Task: estimate the HSE06 on r2SCAN+rVV10 geometries result for a free-standing (010) film of 6 cation layers cut from polar orthorhombic (Pca21) Hf0.5Zr0.5O2 (polar axis c, Hf and Zr in alternate planes, with 1 NH3 taken up on each face per 27 Å² cell) (remark: not checked against measurements; the bare film is only metastable).
Answer: energy change from the bare film (per NH3 taken up, negative if favorable) -1.369 eV

Q: What does HSE06 on r2SCAN+rVV10 geometries give for a vacuum-separated HfO₂ (112) slab containing 8 cation planes and constructed from the tetragonal structure (space group P42/nmc) (indexed on a 3.6 × 3.6 × 5.2 Å cell, with 1 × (3 O replaced by 2 N) on each face per 36 Å² cell) (remark: not checked against measurements; the bare film is only metastable; it may have no barrier to the lower form; only metastable)?
A: The energy change from the bare film (per 3 O replaced by 2 N, taking up NH3 and giving off H2O, negative if favorable) is 3.758 eV and the change in ionisation energy from the bare film (from the bulk band edge, mean of both faces) is 0.02 eV.

Task: estimate the one-shot HSE06 on r2SCAN+rVV10 orbitals and geometries result for a free-standing (100) film of 6 cation layers cut from antipolar orthorhombic (Pbca) ZrO2 (indexed on a 10.1 × 5.3 × 5.1 Å cell, with 1 × (O replaced by NH) on each face per 27 Å² cell) (remark: not checked against measurements; the bare film is only metastable).
Answer: energy change from the bare film (per O replaced by NH, taking up NH3 and giving off H2O, negative if favorable) 1.196 eV